DFT results

## diamond (C), boron on a lattice site adjacent to sulfur on a lattice site, energetically preferred configuration in each charge state
r2SCAN meta-GGA results
lowest diagonal component of the elastic dipole tensor in its principal axes, for charge state +1 and a Fermi level at the valence band edge (positive if it swells the crystal): 24.1 eV
second-largest principal value of the elastic dipole tensor P$_{ij}$ at q = +1 with the Fermi level at the valence band edge (positive sign for expansion): 25.9 eV
largest eigenvalue of the defect force-dipole tensor at charge +1, with the Fermi level at the valence band edge (positive when the defect expands the lattice): 25.9 eV

## a single Al adatom on Zn(0001)
DFT (PBEsol) results
remark: the same calculation in r2SCAN+rVV10 missed its lab check on barriers
activation energy for adatom hopping along the easiest direction: 0.033 eV

## amorphous indium gallium zinc oxide with an atomic ratio of In:Ga:Zn = 1:1:2, O atom (of a hydroxyl; neighbours Zn at 1.99 Å (which has 4 O), In at 2.27 Å (6 O), In at 2.36 Å (6 O); H at 0.967 Å; 0.97 Å from the defect) at interstitial H (charge +1; as a hydroxyl; nearest metals Zn at 2.4 Å, In at 2.6 Å, In at 2.7 Å, Zn at 2.9 Å and Zn at 3.0 Å)
r²SCAN with half a core hole results
remark: such values missed their lab check; a learned potential made the glass
shift in the O K-edge absorption threshold with respect to the same atom without the defect: 2.61 eV
shift of the intensity-weighted mean energy of the O K-edge absorption vs. the same atom with the defect absent: 1.29 eV

## bare tetragonal SrTiO3(001), TiO2-ended, ordered monolayer of the phosphonic acid C12H27O3P (R-PO(OH)2 → RPO3H* + H*, R = dodecyl, H* on a surface anion), areal density 2.2 nm⁻², 2-molecule supercell
rev-vdW-DF2 results
remark: this kind of calculation missed its lab check
height of the monolayer's topmost atom above that of the uncoated surface, excluding hydrogen atoms: 9.1 Å